crystal; space group; case; functional; remark; result
GaAlN2; P3m1; +1.2% biaxial strain in the (10-10) plane; LC-ωPBE; -; calculated smallest direct gap 9.392 eV
BHf3In; Pm-3m, no. 221; -; LDA; -; calculated band gap E_g 0.0 eV
AuBi3Ni; P2_1/m, no. 11; +6.75% shear, axes [010] and [001]; rev-vdW-DF2; -; calculated band gap E_g 0.0 eV
SSe3Sn5Te; R3m, no. 160; -; r2SCAN+SOC; doubtful: it includes the strain energy of another functional's geometry; formation energy -0.4 eV atom⁻¹
InN4ScY2; P4/mmm, no. 123; (001)-plane biaxial strain: -1.5%; GGA-PBEsol; -; lowest zone-center optical phonon frequency (negative if imaginary) -221.6 1/cm
VAl; Cm; -; HISS; -; calculated band gap E_g 0.0 eV
GaIO6Pb; P312, no. 149; -; evGW0@r2SCAN; -; calculated band gap E_g 4.3 eV
TaMoIrPt; Pmmm; -; MACE-MPA-0 (machine-learned potential); -; mean atomic volume 16 A^3/atom
Ta2W2Cu; C2/m; -; PET-MAD-S 1.6 (machine-learned potential); -; mean atomic volume 16 A^3/atom
AlIn2Mg; I-4m2, no. 119; -; MACE-MPA-0 (machine-learned potential); -; "G_H 9.32 GPa; Young's modulus (Voigt–Reuss–Hill average) 26.13 GPa; elastic stiffness c11 52.74 GPa; elastic stiffness c12 37.25 GPa; elastic stiffness c13 38.09 GPa; elastic stiffness c33 67.60 GPa"
Fr2H3K; I4/mmm, no. 139; -; PET-MAD-S 1.6 (machine-learned potential); -; "G_H 7.14 GPa; Young's modulus (Voigt–Reuss–Hill average) 18.13 GPa; elastic stiffness c11 26.60 GPa; elastic stiffness c12 8.83 GPa; elastic stiffness c13 8.22 GPa; elastic stiffness c33 16.83 GPa"
V3WZr2; R-3m, no. 166; -; GGA-PBEsol; -; "elastic stiffness c33 242.5 GPa; elastic stiffness c44 38.20 GPa; orientationally averaged unscreened plasma frequency 3.968 eV; ħω_p,ab 3.775 eV; ω_p ∥ c 4.329 eV; ⟨ρλ⟩ (orientational average) 8.666 10⁻¹⁶ Ω m²"
ordered In0.75Ga0.25N; I-42m, no. 121; -; PBEsol+D3(BJ); doubtful: the gap is so narrow that the bands may be crossed or inverted; calculated smallest direct gap 0.025 eV
calcium tungstate (CaWO4); I4_1/a, no. 88; -1% [001] uniaxial strain; HSE; -; "calculated smallest direct gap 5.824 eV; strain energy 0.435 meV per atom; uniaxial stress (+ tensile, − compressive) -1.082 GPa"
CoFe3Sn8; P422, no. 89; -; HSE; doubtful: the cell isn't fully relaxed; calculated band gap E_g 0.0 eV
AgCuIn2Se4; I-42m, no. 121; -; TASK; -; average electron effective mass 0.08 mₑ